Simulation summary

Formula, Case, Functional, Bond length d_Ti–N to the substrate before the impulse [Å], Mean titanium-chlorine bond length to the surface before the kick [Å], Bond length d_Cl–Ti to the substrate before the impulse [Å], "d_Ti–Cl (intragroup, before kick) [Å]", net Bader charge on the group before the kick [e], net atomic charge from Bader analysis of the Ti atom about to be kicked [e]
"(100) surface of TiN, initially bare, where 2.8 N per nm² are each replaced by 3 Cl", "recoil ejection of TiCl from the surface, kick along the outward normal to the group TiCl as a whole with ligands that it shared with its neighbours, which has 1 Ti-N, 3 Ti-Cl and 1 Cl-Ti bonds to the surface and whose Ti lies 0.48 Å below the highest atom, 0.71 nm² cell at 0 K", r2SCAN meta-GGA, 1.98, 2.38, 2.48, 2.37, 1.10, 1.74